Computed values

DFT (PBE) run on BaZrSi₃O₉ (barium zirconium trisilicate) (P6̄c2), -4.5% equibiaxial strain in (0001) finished: εzz (z normal to the (0001) plane) = 3.944 %
DFT (PBE) run on Ga₂Mn₃V₃N₂ (P4̄m2), -1.5% equibiaxial strain in (110) finished: net magnetization = 0.38 μB per atom